Simulation summary

formula, symmetry, functional, BSi2P–BGe2P mixing energy (I-42d endmembers as reference) [meV/atom]
monoclinic B2Si3GeP2, C2, RPA@r2SCAN, 0.365